Computed values

A neutral C-site vacancy in SnSi6C (P1) (32-atom cell, μi = μi(pure element)) was studied in r²SCAN, where its defect formation enthalpy ΔHf equals -0.55 eV.
A neutral S-site vacancy (next to 3 Bi and 3 Pb) in Bi2Pb2S3Po2 (P-3m1) (36-atom cell, μi = μi(pure element)) was studied in rVV10, where its defect formation enthalpy ΔHf equals 2.20 eV.